crystal  space group  method  result
NiIr3  R-3m, rhombohedral  r2SCAN  sizes of spin moments (with spin-orbit coupling, Ni) 0.64 μB; net spin moment (with spin-orbit coupling) 0.73 μB per formula unit
V2MoAl  P4/mmm  r2SCAN  resistivity times mean free path along worst axis 15.7 ×10⁻¹⁶ Ω m²